orthorhombic Sr₂ZnPAs [Cmc2₁] / DFT (PBEsol) / vt (polycrystal) 2.591 km/s / ΘD (elastic) 291.4 K
ZrP2O7 [Pnnm], (001) surface, 8.2 Å film / DFT (PBEsol) / surface energy 1.25 J m-2
CaZnTeO5 [C2/c], neutral Zn vacancy, 32-atom cell / DD-r2SCANH / computed largest energy gap near the Fermi level 2.428 eV / computed occupied-unoccupied gap 0.000 eV / net spin magnetization integrated over the cell 2 μB / largest local spin magnetic moment μ_spin 0.491 μB
hexagonal Rh₂Al₅ [P6₃/mmc], Zn_Rh (12-fold site), substitution level 1/8 / hybrid DFT (HSE06) (remark: doubtful: it includes the strain energy of another functional's geometry) / substitution energy E_sub 4.09 eV
HfPt2Si2 [I4/mmm], neutral Hf vacancy, 25-atom cell / DFT (PBEsol) / density of states N(E) averaged over approximately EF ± 0.4 eV 0.522 states/eV per atom
TaW [Fd-3m], (311) surface, 7.7 Å film / DFT (r2SCAN) / work function 4.04 eV
BaLaMg5Si3 [Imm2] / MACE-MPA-0 (machine-learned potential) / E_f -0.31 eV per atom
cubic Pt₇Cu [Fm3̄m], Ti_Pt (next to 2 Cu and 10 Pt), substitution level 1/28 / r2SCAN+SOC / density of states N(E) averaged over approximately EF ± 0.4 eV 0.934 states/eV per atom
monoclinic Pd₄Ag₂Cu₃ [C2/m], neutral V_Ag, vs. pure elements, 36 atoms/cell / r2SCAN+SOC (remark: doubtful: it includes the strain energy of another functional's geometry) / defect formation enthalpy ΔHf 1.40 eV
Sn3Te [P4/mmm] / DFT (PBEsol) (remark: doubtful) / ⟨vF⟩ 8.026 10⁵ m/s
hexagonal Ru₃Ir [P6₃/mmc], Fe_Ru, substitution level 1/18 / hybrid DFT (HSE06) / substitution energy E_sub 0.05 eV
monoclinic MoGe₂O₆ [C2/c] / PBEsol+DMFT / largest persistent d-electron local moment in the paramagnet 1.816 μB / largest equal-time local magnetic moment of any d shell 2.158 μB
cubic LaPd₇ [Fm3̄m], Y_La, substitution level 1/4 / DFT (PBEsol) / density of states N(E) averaged over approximately EF ± 0.4 eV 1.074 states/eV per atom
cubic Sc₃NbO [Pm3̄m], neutral Nb_Sc, simulation box of 40 atoms / DFT (r2SCAN) / density of states N(E) averaged over approximately EF ± 0.4 eV 0.973 states/eV per atom
orthorhombic BaPb₄Te₄S [Immm] / MS1 / average electron effective mass 0.18 m_0
BaY2NiO5 [Immm], (100) surface, 7.5 Å film / r2SCAN+rVV10 (remark: not the ground state) / largest local spin magnetic moment μ_spin 1.626 μB
orthorhombic Ni₄Cu₂Ag [Amm2] / DFT (r2SCAN) / computed band-gap energy 0.00 eV
Sc2MoGa5 [I4mm], (100) surface, 12.3 Å film / PBEsol+DMFT / largest persistent d-electron local moment in the paramagnet 0.305 μB / largest equal-time local magnetic moment of any d shell 1.827 μB / quasiparticle mass renormalisation 1.077
KReCl5F [I4mm] / DFT (PBEsol) / E_f -1.21 eV per atom
monoclinic Cs₃BP₂ [C2/c] / hybrid DFT (HSE06) / computed largest energy gap near the Fermi level 2.409 eV / computed occupied-unoccupied gap 2.409 eV
rhombohedral Mg₄Zn₃HgF₈ [R3̄m] / DFT (PBEsol) / ω_max(Γ) of the simulation cell 536.1 cm⁻¹
(110) monoclinic Ni₂Ge₃O₈ surface [C2/m], 4.9 Å thick film / DFT (r2SCAN) / computed band-gap energy 1.69 eV
orthorhombic KRbAg₂O₄ [Amm2] / optPBE-vdW / average electron effective mass 1.27 m_0
monoclinic Cs₆K₄CuAgSb₄ [P2/m] / hybrid DFT (HSE06) / atomic volume 41.8 A^3/atom